Simulation summary

SrZn2Y [No. 225] was studied in PBEsol, where its energy of formation equals -0.17 eV per atom.

Within PBEsol, LaRh2Si2N [No. 139] is found to have an energy of formation of -1.21 eV per atom.

OsP4 [No. 20] was studied in OFR2, where its energy of formation equals -0.40 eV per atom.

Within rSCAN, Y2CuGa [Fm-3m] is found to have an energy of formation of -0.48 eV per atom.

Within MS-B86bl, Cd2SnPbBi4 [No. 82] is found to have an energy of formation of 0.09 eV per atom.

Within r²SCAN+rVV10, Ru3NiSi2 [No. 115] is found to have an energy of formation of -0.20 eV per atom.

CaCo2SiGa [I4mm] was studied in BEEF-vdW, where its energy of formation equals -0.41 eV per atom.

Within GAM, B2 WMo [Pm-3m] is found to have an energy of formation of -0.01 eV per atom.